Calculated properties

compound, symmetry, case, theory, remark, surface formation energy [J/m2]
NaF3, R-3m, "(11-20) surface, 3.7 Å film", vdW-DF2, -, 0.29
Au3Cu2Ge, P4/mmm, "(110) surface, 8.8 Å film", HSE12+SOC, doubtful: it includes the strain energy of another functional's geometry, 0.85
SrCuO4, P-1, "(001) surface, 6.1 Å film", LDA+U, doubtful: it includes the strain energy of another functional's geometry, 0.88
(010)-oriented monoclinic Hf6C5O surface, "C2/m, #12", 14.6 Å thin film, r2SCAN+D3(BJ)-ATM, -, 4.61